First-principles data

Formula; Space group; System; Theory; Remark; Mean Fermi velocity [10⁵ m/s]; Energy relative to the unstrained cell [meV/atom]
MgSc2Fe; P4/mmm; +2% biaxial strain in the (001) plane; LDA; doubtful; 3.202; 5.265